When an ordered monolayer of the carboxylic acid C5H10O2 (R-COOH → RCOO* + ½ H2, R = butyl) on bare Cu(110) surface (molecules packed at 4.46 per nm², 2 to a cell) is calculated with r2SCAN+rVV10 on rev-vdW-DF2 geometries (remark: not checked against measurements), the surface work function prior to functionalisation is 4.55 eV.

When a shorted capacitor of tetragonal (P4mm) KNbO3 (001) between Ni-ended NiAl(001) electrodes (16 cation planes thick, ending in NbO2 below and KO above, CsCl-type NiAl strained to fit the film, abrupt single-domain model, polarized toward the top interface, planes counted from the interface that the polarization points away from) is calculated with r2SCAN+rVV10 (remark: not checked against measurements), the average atoms-in-molecules (AIM) charge per cation in cation layer 7 is 2.85 e, the average atoms-in-molecules (AIM) charge per cation in cation layer 8 is 0.83 e, the average atoms-in-molecules (AIM) charge per cation in cation layer 9 is 2.85 e, the average atoms-in-molecules (AIM) charge per cation in cation layer 10 is 0.83 e, the average atoms-in-molecules (AIM) charge per cation in cation layer 11 is 2.85 e and the average atoms-in-molecules (AIM) charge per cation in cation layer 12 is 0.83 e.

We ran HSE06 on P vacancy (V_P) near the heterojunction of pseudomorphic In0.5Ga0.5P with GaAs(001) (distance into In0.5Ga0.5P from interface 1: 3.5 Å, first coordination shell of 2 Ga and 2 In) (remark: one site in one model) and found that its M_tot (spin) for charge state -2 is 1 μB, its shortest distance between neighboring atoms across the vacancy, Ga-In, charge state -2 is 2.76 Å and its max. Hirshfeld spin per atom (In, q = -2) is 0.21 μB.

We ran ωB97X-D3(BJ) on the product complex of the gas-phase ligand exchange PtH(MeCp)(CH3)2 + AlH3 → PtH2(MeCp)(CH3) + AlH2(CH3) (2S+1 = 1) and found that its relative entropy at 298 K and 1 bar (vs. separated reactants) is -157.7 J/(mol K), its d(Pt–Al) of the additional bond between the reactants is 2.80 Å, its Mayer bond order for the additional inter-reactant Pt-Al bond is 0.31 and its net Hirshfeld charge on the first reactant moiety is 0.12 e.